DFT results

ωB97M-V//r2SCAN+rVV10 run on a-SiO2 (4.1 OH/nm²), reaction [C11H19O2]* + Mo(CO)6 → [C11H19O2]Mo(CO)5* + CO at a full inhibitor layer of 2,2,6,6-tetramethyl-3,5-heptanedione (enol) (bound by Hthd + OH* → C11H19O2* + H2O; 1.4 per nm²), less one molecule per cell,, 1.45 nm² cell (remark: not checked against measurements; from a constrained structure, not a true saddle; one patch of a glass that a learned potential made; the slab has a lower form) finished: transition-state energy (relative to the separated reactants) = 1.82 eV, activation barrier (from the adsorbed state) = 2.71 eV
r2SCAN+rVV10//rev-vdW-DF2 run on monoclinic Nb12O29 (remark: has imaginary modes; open d shells are described poorly without a U; only collinear orders in a small cell were searched) finished: net magnetic moment per formula unit = 1.54 μB, largest atomic moment = 0.21 μB
ωB97M-V//ωB97X-D3(BJ) run on gas-phase dissociation AlMe3(thf) → AlMe3 + THF, thf: tetrahydrofuran (remark: not checked against measurements) finished: bond dissociation energy at 0 K = 0.97 eV
r²SCAN run on monoclinic HfO2 (P21/c), Co on Hf's site, net spin 5 μB at charge 0 and 4 μB at charge -1 (remark: the same atoms are lower as another defect; the spin is unsure; such values missed their lab check) finished: emission width at 0 K (electron capture at charge 0) = 0.46 eV
harmonic transition-state theory on optB88-vdW//rev-vdW-DF2 run on reaction Al(C2H5)2(Cp)* → Al(C2H5)2* + (Cp)* on Al/Rh-terminated RhAl(110) (remark: the same calculation in rev-vdW-DF2 missed its lab check on barriers) finished: log10 of the forward rate constant in s⁻¹ (200 °C) = 8.5, log10 of the forward rate constant in s⁻¹ (300 °C) = 9.6, log10 of the forward rate constant in s⁻¹ (400 °C) = 10.3, log10 of the backward rate constant in s⁻¹ (300 °C, per site at unit coverages) = 8.0, log10 of the reaction probability per collision from the gas (300 °C) = 0.0
transition-state theory with Eckart tunneling on ωB97M-V//ωB97X-D3(BJ) run on gas-phase reaction Al(CH3)3 + SiCl(OSiH3)3 → Al(CH3)2Cl + Si(CH3)(OSiH3)3, second reactant: a molecular model of a chloride; surface modeled: silica (remark: not checked against measurements) finished: log10 of the rate constant in cm³ molecule⁻¹ s⁻¹ (100 °C, high-pressure limit) = -27.6, log10 of the rate constant in cm³ molecule⁻¹ s⁻¹ (200 °C, high-pressure limit) = -25.3, log10 of the rate constant in cm³ molecule⁻¹ s⁻¹ (300 °C, high-pressure limit) = -23.7, log10 of the rate constant in cm³ molecule⁻¹ s⁻¹ (400 °C, high-pressure limit) = -22.6
DD-PBE0 on HSE06 geometries run on sapphire (aluminum(III) oxide), oxygen divacancy, charge -1, spin 1/2, about Ci symmetry, nucleus: Al with 6 O at 1.84 to 1.98 Å, 5.52 Å from the atom with the most spin, mean of 2 alike (remark: the isotropic part lacks core polarization) finished: isotropic ²⁷Al hyperfine coupling a = 14.7 MHz, axial ²⁷Al hyperfine coupling b (A∥ = a + 2b) = 0.65 MHz
PBE0-D3(BJ) run on the gas-phase reaction SiH3(NHiPr) → SiH4 + HN=CMe2 finished: magnitude of the transition state's imaginary frequency = 694 cm-1, C-H distance in the transition state (breaking bond) = 2.036 Å, Si-N distance in the transition state (breaking bond) = 1.853 Å, Si-H distance in the transition state (forming bond) = 1.706 Å
r2SCAN on HSE06 geometries run on Si (elemental silicon), complex of an Ag substitutional and a H interstitial, charge +1, spin 1/2, about C1 symmetry, nucleus: Si with 3 Si at 2.32 to 2.35 Å and 1 Ag at 2.52 Å, with the most spin (remark: the isotropic part lacks core polarization) finished: isotropic ²⁹Si hyperfine coupling a = -112 MHz, axial ²⁹Si hyperfine coupling b (A∥ = a + 2b) = -36.5 MHz
HSE06 run on monoclinic (P21/c) Hf0.5Zr0.5O2 with N on 6.25% of the anion sites and compensating vacancies on 3.12% of the O sites, stress-free, one quasi-random Hf16Zr16O58N4 cell (remark: not checked against measurements) finished: shortest edge of the pseudocubic cell = 5.155 Å, middle edge of the pseudocubic cell = 5.186 Å, longest edge of the pseudocubic cell = 5.317 Å
RPBE on rescaled r2SCAN geometries run on tetragonal Al3Ti (titanium trialuminide) (I4/mmm, tetragonal), free-standing 0.61 nm diameter [001] nanowire, D022 structure, 16 atoms per repeat, as Al12Ti4, 300 K, current along the wire (remark: not checked against measurements; partly reconstructed from the ideal cut) finished: ballistic conductance (Fermi level shifted by -0.2 eV) = 1.74 G₀, ballistic conductance (Fermi level shifted by -0.1 eV) = 1.37 G₀, ballistic conductance (Fermi level shifted by +0.1 eV) = 1.50 G₀, ballistic conductance (Fermi level shifted by +0.2 eV) = 1.94 G₀
r2SCAN-D4//ωB97X-D3(BJ) run on gas-phase ion-pair formation e⁻ + Ga(EtCp) → Ga⁺ + EtCp⁻ + e⁻ (remark: not checked against measurements) finished: thermochemical threshold energy at 0 K = 8.06 eV